First-principles data

monoclinic NbMo2Se4Te2 (Cm), two-dimensional (2D) nanosheet, 1L | r2SCAN+D3(BJ) | energy of cleavage: 0.44 J m⁻²
monoclinic HfSe3 (hafnium triselenide) (P2_1/m), two-dimensional (2D) nanosheet, 1L | rVV10 | energy of cleavage: 0.40 J m⁻²
monoclinic ordered Sn0.8Ge0.2Se2 (C2/m), two-dimensional (2D) nanosheet, 1L | HSE06+D3 | energy of cleavage: 0.22 J m⁻²
monoclinic SrPb2O2Cl2 (C2/m), two-dimensional (2D) nanosheet, layer count 2 | rVV10 | energy of cleavage: 0.40 J m⁻²